First-principles data

rutile GeO2 (P42/mnm) with Si on 6.25% of the Ge sites (2.2×10²¹ cm⁻³), periodic array of neutral dopants, at the undoped r2SCAN lattice, no spin-orbit coupling | TASK on r²SCAN geometries (remark: the same calculation in HSE06 missed its lab check) | calculated Eg(doped) − Eg(undoped), taken between host-like band edges 0.012 eV
In-site vacancy near the interface of HfO2 atop In-terminated InAs(001), 1.0 Å into the InAs from interface 2, the lower cation-terminated (001) face of InAs against HfO2, at a site bonded to 2 As + 2 O | HSE06 (remark: one site in one model; one charge is only metastable; the defect moves or rebonds away from this site; includes a wider rearrangement of the stack; this method missed its lab check) | (-1/-3) charge transition level above the a-HfO2 VBM 3.32 eV | separation between the amorphous HfO2 conduction-band edge and the -1/-3 trap level, EC − Et 2.23 eV
silicon (space group Fd-3m), ordered alloy with Te substituting for 1 of 16 Si atoms, neutral Si15Te cell of symmetry R3m, in shear on (111) along [11-2], other stresses relaxed | r2SCAN (remark: the cell distorts with no load, and only one orientation of that was followed; a metastable form, as the cell has a lower one with no load) | shear stress (true) at 1.4% applied shear strain 0.55 GPa | shear stress (true) at 3.5% applied shear strain 1.30 GPa | shear stress (true) at 7% applied shear strain 2.41 GPa | shear stress (true) at 8.8% applied shear strain 2.88 GPa | shear stress (true) at 9.6% applied shear strain 3.09 GPa | shear stress (true) at 10.1% applied shear strain 3.11 GPa
unmodified copper (100), ordered monolayer of the thiol C11H22S (R-SH → RS* + ½ H2, R = undec-10-enyl), 4.51 molecules per nm², 2 per cell | r²SCAN+rVV10 on rev-vdW-DF2 geometries (remark: not checked against measurements) | substrate work function before coating 4.65 eV
Si-N bond breaking by HF(aq) plus H3O⁺(aq) in SiBN modeled as a SiF3-NHBH2 cluster, 3 further explicit waters, etchant at 1 mol/L, its parts already together, associative path | B3LYP-D4/C-PCM (remark: this method missed its lab check; ωB97M-V's Si-N barriers are far below those from measured etch rates) | Gibbs free energy increase at 25 °C between the two points that define the ωB97M-V barrier 59.5 kJ mol⁻¹
intermediate in the aqueous cleavage of the Si-O bond of Si(OSiH3)(CH3)2-OSiH3 (a cluster model of a low-k organosilicate) by HF2⁻ with NH4⁺, 3 further explicit waters, etchant at 1 mol/L, its parts already together, associative path; at this point: adduct | B3LYP-D4/C-PCM | Si–O(leaving group) distance 1.895 Å | new Si–F bond length 1.824 Å | ∠(new bond, bond to LG) 173 deg
amorphous In-Ga-Zn-O (In:Ga:Zn = 1:4:1), Ga atom (bonded to 5 O at 1.86 to 2.12 Å), defect-free, quenched sample 5 | r2SCAN (remark: such values missed their lab check; a learned potential made the glass) | ⁷¹Ga quadrupolar coupling constant C_Q -28.7 MHz | quadrupolar asymmetry parameter ηQ 0.60
monoclinic HfO2(001)/amorphous SiO2 stack, O atom (bonded to 2 Si at 1.61 Å with an angle of 158°; 2.6 Å from the defect's centre; 2.7 Å into the amorphous SiO2 from the interface) at interstitial H (charge -1; 3.1 Å into the amorphous SiO2 from the interface) in a stack | HSE06 (remark: one small model of the interface) | O IAO charge (ground state) -0.93 e
intermetallic Ni2Al3 (space group P-3m1), diffusion of interstitial B, at rest B takes a site of Ni and pushes that atom out, in the fastest direction, within the (001) plane, under 1 bar each of B2H6 and H2, as if the solution stayed dilute and no compound formed | r²SCAN + harmonic transition-state theory (remark: not checked against measurements; the lowest interstitial has a host atom off its site, which may take a high barrier to reach; in the undisturbed crystal it would dissolve less, bind to vacancies more strongly and perhaps move faster; reaching this path from the most stable site may cost more; beyond the dilute limit, so only a formal value) | common logarithm of the permeability coefficient in atoms per metre per second at 800 °C 16.5
clean (10-10) surface of GaN, N atom (bonded to N, and to N of the surface) of intact adsorbed N2O, coverage 1.01 per nm² | HSE06 ΔSCF on r²SCAN+rVV10 geometries (remark: its lab check passed, but had no case like this) | N 1s binding energy (referenced to the vacuum level of the adsorbate-free surface, calibrated to one measured line) 404.81 eV | N 1s chemical shift referenced to the substrate's own N 1s line 3.02 eV
amorphous In-Zn oxide (In:Zn = 1:5), O atom (bonded to 4 Zn; 3.87 Å from the defect) at interstitial H (charge -1; as a hydroxyl; nearest metals Zn at 2.3 Å, Zn at 2.3 Å, Zn at 2.5 Å, Zn at 2.5 Å and In at 2.6 Å) | LAK on r²SCAN geometries (remark: such values missed their lab check; a learned potential made the glass; it may ionize in a larger cell; metals trap two of the electrons, and in HSE06 such forms are almost never as stable as charge +1) | ¹⁷O C_Q -1.85 MHz
anatase TiO2(101) covered with 10.3 F per nm², top Ti atom (originally bonded to 4 O and 2 F) carrying 1 Me2amd (the surface has 1 F fewer; Me2amd = N,N'-dimethylacetamidinate), 1.16 nm² cell | r²SCAN+rVV10 | atomic charge of Ti from Bader analysis 2.30 e | total Bader charge of the ligands -0.21 e | outward displacement of the Ti atom 0.55 Å | length of the shortest bond between Ti and a surface atom 1.91 Å | number of bonds still linking the Ti atom to the surface 4
Si2Cl6/CoSi2(111) (Si termination, PF3 precoverage 1.8 nm⁻²), 1.12 nm² cell | rev-vdW-DF2 (remark: this method missed its lab check on clean surfaces) | energy of adsorption (negative = exothermic) -0.61 eV | change in adsorbate binding energy from the clean surface (positive = weakened, negative = strengthened) -0.12 eV
rhombohedral LaAlO3 (space group R-3c), Ga on Al's site | r2SCAN (remark: this charge state isn't settled) | Ga–O nearest-neighbour bond length for charge +1 1.94 Å | distance of the Ga atom from the lattice site, charge +1 0.02 Å
amorphous In-Ga-Zn-O (In:Ga:Zn = 5:1:6), In atom (with a share of the trapped electrons; neighbours O at 2.09, 2.10 and 2.17 Å; nearest metal Zn at 2.82 Å; 4.02 Å from the defect) at interstitial H (charge -1; as a hydroxyl; nearest metals Zn at 2.2 Å, Zn at 2.4 Å, In at 2.5 Å, Zn at 2.7 Å and In at 2.7 Å) | r2SCAN (remark: such values missed their lab check, which had only other elements; a learned potential made the glass; it may ionize in a larger cell; metals trap two of the electrons, and in HSE06 such forms are almost never as stable as charge +1) | ¹¹⁵In C_Q -317 MHz | quadrupolar asymmetry parameter ηQ 0.55
monoclinic hafnium oxide, interstitial W (W_i), net spin 1 μB at charge +5 and 0 μB at charge +4 | HSE06 (remark: the spin is unsure; an unsure charge correction; such values missed their lab check) | emission linewidth at 0 K for electron capture by the +5 charge state 0.49 eV
the gas-phase ion-pair formation e⁻ + ZnCl2(OMe2) → ZnCl(OMe2)⁺ + Cl⁻ + e⁻ | CCSD(T)//ωB97X-D3(BJ) (remark: not checked against measurements) | thermochemical threshold at 0 K 7.39 eV
α-Al2O3(0001), hydroxylated, 15.3 bridging OH groups/nm², reaction O-AlEt2* + O3 → O-AlEt(OOOEt)* (oxidant's insertion; following O-H* + AlEt3 → O-AlEt2* + C2H6; the grafted Al is bonded to one O and one OH of the surface), 1.37 nm² cell | ωB97M-V//r²SCAN+rVV10 (remark: not checked against measurements) | energy of the product relative to the separated reactants -4.25 eV
(101)-oriented alpha-cristobalite SiO2 with 4.9 Q3 Si-OH surface sites per nm², band of the Si-O stretch of O bonded to Si and Sn (mixed with the Sn-O stretch of O bonded to Si and Sn; one mode per cell) at the reacting site after the step O-SiMe3* + Sn(NMe2)4 → O-Sn(NMe2)3* + SiMe3(NMe2) (earlier: SiMe3(NMe2) binds at O-H and loses NMe2 as HNMe2), 1.6 nm² cell | PBEsol (remark: not checked against measurements; the product may have lower forms; rough, from few k-points) | sum of the two in-plane components of the infrared intensity per cell 50 km/mol
As-site vacancy near the interface of Al2O3 atop As-terminated GaAs(001), 6.5 Å into the GaAs from interface 1, the upper As-terminated (001) face of GaAs against Al2O3, at a site bonded to 4 Ga | HSE06 (remark: one site in one model; the defect moves or rebonds away from this site; not converged with the cell's size; this method missed its lab check) | ε(-1/-3) − E_VBM, GaAs 0.82 eV | E_CBM(GaAs) − ε(-1/-3) 0.43 eV | (-1/-3) charge transition level above the a-Al2O3 VBM 4.76 eV | separation between the amorphous Al2O3 conduction-band edge and the -1/-3 trap level, EC − Et 0.68 eV
Cu(hfac)(cod) adsorbed on Al-terminated θ-CuAl2(001) precovered with 3.8 CH3 per nm², 1.83 nm² cell, cod: 1,5-cyclooctadiene, hfac: hexafluoroacetylacetonate | r²SCAN+rVV10//rev-vdW-DF2 (remark: the same calculation in rev-vdW-DF2 missed its lab check on clean surfaces; the surface itself rearranges; a bond is so stretched that an adsorbate may be little more than its pieces; an adsorbed state may be short-lived; it may split as it lands; the search may have missed a lower arrangement of the layer) | energy of adsorption (negative = exothermic) -3.71 eV
otherwise adsorbate-free GaN(10-10) surface, reaction CH3* + H* → CH4(g) (recombinative desorption) at two bonded surface atoms (B-CH3 and N-H), 1.32 nm² cell | HSE06-D3(BJ)//r²SCAN+rVV10 (remark: not checked against measurements) | reaction energy to the separated products 0.62 eV | ΔE_rxn (adsorbed products, before desorption) 0.34 eV | product desorption energy 0.28 eV
amorphous In2O3, O atom (bonded to 4 In; 3.23 Å from the defect) at interstitial H (charge +1; as a hydroxyl; nearest metals In at 2.5 Å, In at 2.6 Å, In at 2.7 Å, In at 2.8 Å and In at 3.0 Å) | r2SCAN (remark: not checked against measurements; a learned potential made the glass; without the cell's charged background, about 0.2 eV higher per unit of positive charge; with the core hole its sign may differ) | O 1s binding energy shift in the initial-state approximation, relative to the O mean in the pristine film -0.20 eV | defect-induced initial-state shift in the O 1s binding energy of the same atom 0.07 eV
amorphous InGaZnO4, O atom (bonded to 3 In and 1 Zn; 2.69 Å from the defect) at interstitial H (charge +1; as a hydroxyl; nearest metals Ga at 2.3 Å, In at 2.5 Å, Zn at 2.5 Å, In at 2.8 Å and In at 3.4 Å) | HSE06 on r²SCAN geometries (remark: such values missed their lab check; a learned potential made the glass; includes a lasting rearrangement of the glass) | ¹⁷O C_Q 3.12 MHz